RPBE//r²SCAN+rVV10 run on HCl-dosed-and-adsorbed Ge(100)(2×1)-H (one H atop each dimer atom, 3.1 HCl taken up per nm²), removal of one surface atom as GeCl2(g), in-plane supercell area: 1.28 nm2 (remark: not checked against measurements; a rebuilt layer, which a real surface needn't reach; an upper bound) finished: energy of removal at the most favourable site found, using surface ligands where any are needed = 0.23 eV
r²SCAN+rVV10 run on rearranged form of amorphous Si3N4 with F and NH, after adsorbing 0.9 HF per nm², removal of one surface atom as SiF4(g), 1.16 nm² cell (remark: not checked against measurements; a rebuilt layer, which a real surface needn't reach; an upper bound; one patch of a glass that a learned potential made) finished: energy of removal at the most favourable site found, using surface ligands where any are needed = 6.96 eV
RPBE//r²SCAN+rVV10 run on AlN(0001) with 75% of the surface Al atoms terminated by OH and 25% by H₂O, after adsorption of 2.0 HF/nm², removal of one surface atom as NH3(g), in-plane supercell area: 1.00 nm2 (remark: not checked against measurements; a rebuilt layer, which a real surface needn't reach; an upper bound; the polar slab has an unscreened field; the starting surface has a lower form) finished: energy of removal at the most favourable site found, using surface ligands where any are needed = -0.09 eV
RPBE//r²SCAN+rVV10 run on Si₀.₅Ge₀.₅(100)-(2×1):H surface (one H on each dimer atom) with 13.1 O per nm² then adsorbed, removal of one surface atom as GeH(g), in-plane supercell area: 1.23 nm2 (remark: not checked against measurements; a rebuilt layer, which a real surface needn't reach; an upper bound; one random arrangement of the alloy) finished: energy of removal at the most favourable site found, using surface ligands where any are needed = 2.33 eV
HSE06//r²SCAN+rVV10 run on initially unpassivated, dimerized silicon (100) in the buckled p(2×2) structure, after adsorbing 8.5 iodine atoms per nm², removal of one surface atom as SiI4(g), in-plane supercell area: 1.18 nm2 (remark: not checked against measurements; a rebuilt layer, which a real surface needn't reach; an upper bound) finished: energy of removal at the most favourable site found, using surface ligands where any are needed = 0.38 eV
r²SCAN+rVV10 run on 4H-SiC(0001):H (one H per top Si atom) following adsorption of 12.2 H per square nanometre, removal of one surface atom as SiH3(g), in-plane supercell area: 0.98 nm2 (remark: not checked against measurements; a rebuilt layer, which a real surface needn't reach; an upper bound; on the hexagonally stacked one of this polytype's two terraces) finished: energy of removal at the most favourable site found, using surface ligands where any are needed = 3.14 eV
r²SCAN+rVV10 run on initially clean diamond(100)-(2×1) with symmetric dimers after adsorption of 7.9 Cl atoms per nm², removal of one surface atom as CCl2(g), in-plane supercell area: 1.01 nm2 (remark: not checked against measurements; an upper bound; its electronic state is in doubt; r2SCAN+rVV10's magnetism here may be an artefact) finished: energy of removal at the most favourable site found, using surface ligands where any are needed = 8.16 eV
r²SCAN+rVV10 run on initially clean (10-10) surface of GaN after 2.0 N per nm² have each been replaced by 3 F, removal of one surface atom as GaF3(g), in-plane supercell area: 0.99 nm2 (remark: not checked against measurements; an upper bound) finished: energy of removal at the most favourable site found, using surface ligands where any are needed = 4.37 eV
rev-vdW-DF2//r²SCAN+rVV10 run on initially bare Ag(111), after adsorbing 10.4 O per nm², removal of one surface atom as Ag(g), 0.86 nm² cell (remark: not checked against measurements; a rebuilt layer, which a real surface needn't reach; an upper bound) finished: energy of removal at the most favourable site found, using surface ligands where any are needed = 2.91 eV
r²SCAN+rVV10 run on initially bare tetragonal SrTiO3(001), TiO2-ended, after adsorbing 9.9 HF per nm², removal of one surface atom as TiF4(g), 1.21 nm² cell (remark: not checked against measurements; a rebuilt layer, which a real surface needn't reach; an upper bound) finished: energy of removal at the most favourable site found, using surface ligands where any are needed = 4.48 eV
RPBE//r²SCAN+rVV10 run on initially bare m-WO₃(001) after adsorption of 3.7 HBr/nm², removal of one surface atom as WO2Br2(g), in-plane supercell area: 1.08 nm2 (remark: not checked against measurements; an upper bound) finished: energy of removal at the most favourable site found, using surface ligands where any are needed = 0.63 eV